crystal; system; theory; remark; average in-plane Young's modulus of the sheet [N/m]
Al6S2Se3Te; 2D form; PBEsol; -; 71.09
BN; 2D form; RPBE; -; 275.1
InGaSe2; sheet; PBEsol+D3; -; 58.72
S2Ti; 2D form; PBE; -; 73.86
O2Pt; 2D form; PET-OMat-S (machine-learned potential); -; 126.7
C; sheet; LDA; -; 354.8
Se2Sn; 2D form; PBEsol; -; 60.73
MoSeTe; 2D form; Stillinger-Weber (force field); -; 88.77
GeSb2Se4; 2D form; LDA; -; 101.5
BiSbS3; sheet; PET-MAD-S 1.6 (machine-learned potential); -; 52.35
WSeTe; sheet; PET-OMat-S (machine-learned potential); -; 90.11
HfSSe; 2D form; PET-OMat-S (machine-learned potential); -; 67.33
SeTeTi; 2D form; PBEsol; doubtful: differences from other cells or methods may come from unequal k-meshes, smearings or other settings; 50.03
BrFHf2N2; 2D form; PBE; -; 81.73
MoSSe; 2D form; PET-OMat-S (machine-learned potential); -; 80.88
ReSSe; 2D form; MACE-MPA-0 (machine-learned potential); -; 33.83